Calculated properties

Compound, Symmetry, Case, Functional, Remark, Result
gaseous RhH3, -, name: rhodium trihydride, binary-encounter-Bethe (BEB) theory on G0W0 levels//ωB97X-D3(BJ), not checked against measurements, electron-impact total ionization cross section (TICS) at 10 eV 0.173 Å²; electron-impact total ionization cross section (TICS) at 12 eV 0.741 Å²; electron-impact total ionization cross section (TICS) at 15 eV 2.23 Å²; electron-impact total ionization cross section (TICS) at 20 eV 4.26 Å²; electron-impact total ionization cross section (TICS) at 30 eV 6.60 Å²; electron-impact total ionization cross section (TICS) at 50 eV 8.20 Å²
Si-Si oxidation step for SiGe in aqueous H2O2 (cluster model: Si(OH)3-Si(GeH3)3), -, "microsolvated by 3 additional H2O, c(etchant) = 1 mol/L, oxidation in multiple steps", ωB97M-V/C-PCM//B3LYP-D4, "this method missed its lab check; in ωB97M-V/SMD it lies below a neighboring minimum, so is no barrier from that side", ΔG at 25 °C from the separated reactants to the first transition state (Si–O bond formation with hydrogen transfer) 75.6 kJ/mol
a-InZnO (In:Zn = 2:1), -, "O atom (neighbours In at 2.14 Å (which has 5 O), In at 2.17 Å (6 O), In at 2.19 Å (5 O), In at 2.25 Å (5 O); 2.91 Å from the defect) at an O vacancy (charge +2; the missing O was bonded to 2 In and 2 Zn; nearest metals Zn at 2.0 Å, In at 2.2 Å, Zn at 2.3 Å, In at 2.4 Å and In at 3.6 Å)", LAK on r2SCAN geometries, "such values missed their lab check; a learned potential made the glass; includes a lasting rearrangement of the glass; the sign means little, as η is near 1", electric quadrupole coupling constant C_Q of the O-17 nucleus 2.59 MHz; ηQ 0.92
OH-terminated α-cristobalite SiO2(101) with 4.9 single Si-OH groups per nm², -, "band of the O-H stretch of weakly hydrogen-bonded OH bonded to Si (3 modes per cell) at the reacting site after the step O-SiMe3* + SiCl4 → O-SiCl3* + SiMe3Cl (earlier: SiMe3(NMe2) binds at O-H and loses NMe2 as HNMe2), A_cell = 1.6 nm²", PBEsol, not checked against measurements; the product may have lower forms, IIR per cell (E ⊥ surface) 150 km/mol
gaseous SbCl2(OiPr), -, name: dichloro(isopropoxo)antimony, ωB97M-V//ωB97X-D3(BJ), not checked against measurements, vertical IP 10.32 eV; adiabatic electron affinity 1.49 eV; vertical electron detachment energy of the anion 3.37 eV
the reaction CH2NH2* → CH2NH* + H* on Al-terminated NiAl(100), -, -, harmonic transition-state theory on r2SCAN+rVV10//rev-vdW-DF2, the same calculation in rev-vdW-DF2 missed its lab check on barriers, base-10 logarithm of the forward reaction rate constant in s⁻¹ at 200 °C 4.0; base-10 logarithm of the forward reaction rate constant in s⁻¹ at 300 °C 5.6; base-10 logarithm of the forward reaction rate constant in s⁻¹ at 400 °C 6.8; log10 of the reverse reaction rate per site in s⁻¹ at unit coverages and 300 °C 0.4
amorphous phase of In-Ga-Zn-O with 3:2:1 cation stoichiometry, -, "Ga atom (bonded to 4 O; 2.73 Å from the defect) at interstitial H (charge +1; as a hydroxyl; nearest metals Ga at 2.4 Å, In at 2.6 Å, Ga at 2.7 Å, Ga at 3.1 Å and Ga at 3.2 Å)", HSE06 on r2SCAN geometries, such values missed their lab check; a learned potential made the glass; includes a lasting rearrangement of the glass, ⁷¹Ga QCC (C_Q) -12.1 MHz
ZnInGaO4, R3m, "Ce on Zn's site, ordered model, charge +2, no free-carrier scattering, averaged over directions", PBEsol (partly with r2SCAN force constants) + T-matrix and Boltzmann transport, "the same calculation in r2SCAN missed its lab check on dopants that give free carriers; the defect's scattering is probably a little low; the real, disordered material conducts heat much less well", defect density threshold for 10% suppression of κph at T = 300 K 8e+18 cm^-3; defect density threshold for 50% suppression of κph at T = 300 K 1.8e+20 cm^-3
tetragonal strontium titanium trioxide, "I4/mcm, tetragonal", "Co_Ti, charge +1, spin 1, about C1 symmetry, nucleus: O with 1 Co at 1.76 Å, 1 Ti at 2.25 Å and 4 Sr at 2.68 to 2.81 Å, 1.76 Å from the atom with the most spin", HSE06, "a lower, rearranged state exists; some of the distortion may be the host's own", site-projected net spin of p character (PAW sphere) 0.207 electrons
Si0.5Ge0.5(100)-(2×1):Cl (one Cl per dimer atom), -, "etch step Cl2(g) → Cl (held as an anion, near the surface but with no covalent bond to it) + Cl (on the site's neighbour Ge and the site's own Si), with the surface's Ge-Si (the named bond) parted (the first reaction of Cl2 near the Si-Ge dimer bond of (*Ge)2(*GeCl)SiCl), near the site: one Ge that starts bonded to Cl at 2.16, Si at 2.40, Si at 2.41 and Si at 2.46 Å, 1.22 nm² cell", RPBE//r2SCAN+rVV10, r2SCAN+rVV10 missed its lab check on barriers; another bond may react more easily; one random arrangement of the alloy, ΔE‡ relative to the adsorbed reactants 1.05 eV; ΔE‡ measured from the separated reactants 1.15 eV; reverse barrier 0.40 eV; overall activation barrier ΔE‡ (largest uphill difference between any state and a subsequent one) 1.15 eV
Ga substituting for Si near the a-SiO2/a-InGaZnO4 interface, -, "distance to interface 2 = 1.8 Å, in a-SiO2, O coordination number 4", HSE06, one site in one model; a metastable level; involves a charge at which the stack's own anions bond to each other; not converged with the cell's size; this method missed its lab check, "defect level (+1/0) above EV of a-InGaZnO4 0.93 eV; thermodynamic transition level (+1/0), energy below the conduction band minimum of amorphous InGaZnO4 1.69 eV; defect level (+1/0) above EV of a-SiO2 1.98 eV; thermodynamic transition level (+1/0), energy below the conduction band minimum of amorphous SiO2 5.50 eV"
"NH2- and NH-covered beta-phase Si3N4(0001) (6.0 and 6.0 per nm², respectively)", -, "Cl atom (in Cl4Ta; bonded to Ta; one of 4 alike) of the adsorbed product of the step N-H* + TaCl5 → N-TaCl4* + HCl, coverage = 0.67/nm2", HSE06 ΔSCF on r2SCAN+rVV10 geometries, "its lab check passed, but had no case like this; the product may have lower forms", "EB(Cl 2p3/2) (adsorbate-free surface E_vac = 0, calibrated to one experimental line) 202.40 eV"
"4-atom Mg cluster supported on H-covered Ru(0001) (one full layer of H, all in fcc hollows)", -, "most stable structure located, not reacted with the substrate", PBEsol, the same calculation in r2SCAN+rVV10 missed its lab check, "average adatom–adatom binding energy per atom of the cluster, isolated-adatom reference (positive = attractive) 0.16 eV; energy to remove one atom from the cluster as an isolated adatom 0.00 eV; energy per metal atom referenced to the bulk phase of the metal 0.02 eV; cohesive energy per atom of the adsorbed cluster, including its bonding to the surface, vs. free atoms (positive = bound) 1.70 eV; fragmentation energy into adsorbed clusters of 2 and 2 atoms 0.38 eV"
Nb2N, P-31m, "dissolved Y, rich limits set by the pure elements or spontaneous vacancies, ignoring other compounds", r2SCAN, this method missed its lab check, "equilibrium activation energy for diffusion by the Nb vacancy mechanism, relative to its most stable site (Nb-rich limit) 6.21 eV; Q (V_Nb mechanism, equilibrium, N-rich, from the most stable site) 4.63 eV"
"unsaturated bond on a Ge atom bonded to three other Ge atoms, close to the interface of Al2O3 on Ge(001)", -, "0.6 Å into the Ge from interface 2, the lower (001) face of Ge against Al2O3, total charge 0, reaction: Ge-H → bare Ge + H in a nearby bond", RPBE, one path at one site in one model; not checked against measurements, activation energy of the forward reaction 1.58 eV; reverse barrier 0.58 eV; energy of reaction (final minus initial state) 1.00 eV
interstitial H at the coincidence interface of Si-terminated CoSi2(111) with β-Si3N4(0001), -, "A = 0.49 nm² per solute, coincidence lattice of 4:1 surface meshes, azimuthal rotation 0°, Si3N4 strained by -1.2% and -1.2%", RPBE, "the same calculation in r2SCAN missed its lab check; an idealized interface, with no sites tried inside the Si3N4; depends on the coverage, as the cell is narrow; the fracture surfaces are metastable; holds only for this coverage, as the guest rebuilds the face; includes a transfer of charge that parted faces wouldn't have", "Rice-Wang strengthening energy per solute atom (positive = strengthening, negative = embrittling), solute remaining on the Si3N4 surface -0.74 eV"
ordered Hf0.5Zr0.5O2, "Pc, monoclinic", "(N_O–Y_Zr) defect complex, polar orthorhombic phase, Hf and Zr in alternate (001) planes, charge +1, spin 1/2, on the O site with 2 Hf and 1 Zr at a mean 2.11 Å, about C1 symmetry, nucleus: Hf with 6 O at 2.07 to 2.29 Å and 1 N at 2.23 Å, 2.23 Å from the atom with the most spin", DD-PBE0 on HSE06 geometries, -, Voronoi spin population of the atom 0.015 electrons
gaseous MnCp(CO)2(CNMe), -, name: dicarbonyl(cyclopentadienyl)(methyl isocyanide)manganese, B2GP-PLYP-D3(BJ)//ωB97X-D3(BJ), not checked against measurements; spin-contaminated; the ion is at best metastable, vertical electron detachment energy of the anion 0.51 eV
alpha-aluminum(III) oxide, -, "(Ga_Al–Y_Al) defect complex, charge -1, spin 1/2, about C1 symmetry, nucleus: O with 3 Al at 1.83 to 1.97 Å and 1 Ga at 1.88 Å, 1.88 Å from the atom with the most spin", HSE06, this charge is never the stable one, isotropic ¹⁷O HFCC -59.2 MHz; anisotropic part b of the ¹⁷O hyperfine interaction (A∥ = a_iso + 2b) -5.82 MHz; electric quadrupole interaction constant eQV_zz/h of O-17 2.39 MHz; quadrupolar asymmetry parameter ηQ 0.48; Voronoi spin population of the atom 0.035 electrons; PAW-sphere s spin population of the atom 0.006 electrons
single Ni adatom at a close-packed step of Nb(110), -, -, PBEsol, -, distance to the nearest Nb atom at the step's foot 2.36 Å; Bader atomic charge at the step foot -0.69 e; absolute Hirshfeld spin moment at the foot of the step 0.00 μ_B
strontium difluoride (SrF2), "Fm-3m, cubic", "fluorite structure, (111)[11-2] shear, other stress components relaxed", r2SCAN, -, strain normal to the shear plane at 1.4% shear strain 0.0 %; strain normal to the shear plane at 3.5% shear strain 0.0 %; strain normal to the shear plane at 7% shear strain 0.1 %; strain normal to the shear plane at 10.5% shear strain 0.2 %; strain normal to the shear plane at 14% shear strain 0.4 %; strain normal to the shear plane at 17.5% shear strain 0.5 %
gaseous Fe(iPr-amd)2, -, "name: bis(N,N'-diisopropylacetamidinato)iron", B2GP-PLYP-D3(BJ)//ωB97X-D3(BJ), not checked against measurements; spin-contaminated; an electronic state is unsure; more diffuse functions might bind the anion more; the ion is at best metastable, adiabatic electron affinity -0.67 eV; vertical electron detachment energy of the anion -0.37 eV
bare InAs(110), -, "etch step *AsH2 + *AsH → *As + AsH3(g) (AsH3 forming from AsH2 and a neighbouring AsH; once the site has reacted with 3 HBr), 1.57 nm² cell", transition-state theory on HSE06-D3(BJ)//r2SCAN+rVV10, not checked against measurements; a higher saddle may lie on the way; the initial surface may have a lower form, decimal logarithm of the rate constant for surmounting the barrier (s⁻¹) at T = 25 °C -10.6; decimal logarithm of the rate constant for surmounting the barrier (s⁻¹) at T = 250 °C -0.2; decimal logarithm of the rate constant for surmounting the barrier (s⁻¹) at T = 600 °C 5.4
breaking of the Si-O bond in Si(C(CH3)3)(OH)2-OSiH3 by HF in water (a low-k film or silane monolayer modelled as a cluster), -, "plus 3 explicit H2O, etchant conc. 1 M, proceeding associatively", PBE0-D3(BJ)/SMD//B3LYP-D4, this method missed its lab check; the change with temperature is unreliable, base-10 logarithm of the per-bond Eyring rate in s⁻¹ at 80 °C and an etchant concentration of 1 mol L⁻¹ -0.7
a-GaZnO (Ga:Zn = 1:5), -, "O atom (bonded to 1 Ga and 2 Zn; 3.40 Å from the defect) at an O vacancy (charge 0; the missing O was bonded to 2 Ga and 1 Zn; nearest metals Ga at 1.3 Å, Ga at 1.5 Å, Zn at 2.6 Å, Zn at 3.1 Å and Zn at 3.1 Å)", LAK on r2SCAN geometries, such values missed their lab check; a learned potential made the glass, electric quadrupole coupling constant C_Q of the O-17 nucleus 3.82 MHz
tantalum(III) nitride (TaN), "Fm-3m, cubic", "unsupported 0.44-nm-thick nanosheet with (100) faces, made, 2-atomic-layer film with current flowing along [001] at 300 K", r2SCAN, not checked against measurements, G_ball/W (ΔEF = -0.2 eV) 8.06 G₀/nm; G_ball/W (ΔEF = -0.1 eV) 8.42 G₀/nm; G_ball/W (ΔEF = +0.1 eV) 9.17 G₀/nm; G_ball/W (ΔEF = +0.2 eV) 9.24 G₀/nm
gaseous ZrCp(OH), -, name: (cyclopentadienyl)(hydroxo)zirconium, G0W0@ωB97X-D3(BJ)//ωB97X-D3(BJ), not checked against measurements, "ionization energy of occupied level 7, counted from the highest, degenerate levels grouped 13.8 eV; ionization energy of occupied level 8, counted from the highest, degenerate levels grouped 15.9 eV; ionization energy of occupied level 9, counted from the highest, degenerate levels grouped 17.6 eV; ionization energy of occupied level 10, counted from the highest, degenerate levels grouped 18.0 eV; ionization energy of occupied level 11, counted from the highest, degenerate levels grouped 22.5 eV; ionization energy of occupied level 12, counted from the highest, degenerate levels grouped 26.8 eV"
"SrZrO3 (perovskite, 8 f.u.) with 1 Sc-for-Zr and 1 Nb-for-Zr substitutions", -, "zero-stress geometry in P-1, lowest-energy atomic arrangement found, axes chosen so that apc ≤ bpc ≤ cpc", LDA, not checked against measurements, "lattice parameter a 4.031 Å; b-axis length 4.038 Å; unit-cell dimension c 4.041 Å; cell volume per formula unit 65.77 Å³; average bond angle at the anions bridging octahedra 155.2 degrees; maximum absolute deviation of the lattice angles α, β, γ from 90° 0.5 degrees"
a-GaZnO (Ga:Zn = 2:1), -, "Ga atom (with a share of the trapped electrons; neighbours O at 1.88, 1.89 and 1.95 Å; nearest metal Ga at 2.62 Å; 1.5 Å from the defect) at an O vacancy (charge 0; the missing O was bonded to 2 Ga and 1 Zn; nearest metals Ga at 1.5 Å, Ga at 1.5 Å, Zn at 2.3 Å, Ga at 2.9 Å and Ga at 3.3 Å)", r2SCAN, not checked against measurements; a learned potential made the glass; with the core hole its sign may differ, "ΔEB(Ga 1s, initial state) with respect to the pristine-film Ga average 0.15 eV; change in the atom's initial-state Ga 1s binding energy on introducing the defect 0.23 eV"
Si vacancy with added 2 H near the interface of nitrided SiO2 on 4H-SiC(11-20), -, site 2.2 Å into 4H-SiC from slab interface 1, r2SCAN, one site in one model; the defect moves or rebonds away from this site; includes a wider rearrangement of the stack; a broken-symmetry spin state; not checked against measurements, "binding energy against dissociation into 2 free H atoms (positive = bound), with charge 0 conserved 7.92 eV"
"OH-covered monoclinic HfO2(-111) (2.3 terminal OH nm⁻², 2.3 bridging OH nm⁻²)", -, "band of the symmetric C-H stretch of CH3 bonded to C (2 modes per cell) at the reacting site after the step O-H* + GaEt3 → O-GaEt2* + C2H6, A_cell = 1.3 nm²", PBEsol, the product may have lower forms, mean bond distance of the stretching bonds 1.108 Å
W substituting for Ga near the a-HfO2/a-InGa3Zn2O8 interface, -, "distance to interface 2 = 0.9 Å, in a-InGa3Zn2O8, O coordination number 4", r2SCAN, one site in one model; shallow levels aren't counted; includes a wider rearrangement of the stack, Fermi-level-independent charge state in the band gap of amorphous InGa3Zn2O8 3 e